DFT results

## A-type gadolinium oxide
r²SCAN results
elastic constant C44: 79.72 GPa
maximum site-projected spin moment: 6.837 Bohr magnetons

## rhombohedral ordered InTe₀.₅S₀.₅ (space group #166)
PET-OMAD-S (machine-learned potential) results
elastic constant C44: 20.87 GPa